Tl₂MnCl₆ (Fm3̄m, no. 225)
functional: HSE06
max. atomic spin moment ms: 3.198 Bohr magnetons

Sc₄HfAl₂ (R3̄m, no. 166)
functional: SOGGA
DOS near EF (about ±0.2 eV): 1.140 states/eV per atom

K₄H₃F (Pm3̄m, no. 221), neutral K vacancy (next to 2 F and 4 H), 32-atom supercell
functional: PBEsol
net spin magnetisation per cell: 1 Bohr magnetons
max. atomic spin moment ms: 0.036 Bohr magnetons

(001)-oriented sodium hydride surface (Fm3̄m, no. 225), 9.6 Å thick film
functional: PBEsol
ionization potential: 4.1 eV